Calculated properties

HgBeSe2 [No. 115] by r2SCAN+rVV10 → total magnetic moment per atom 0.00 μB/atom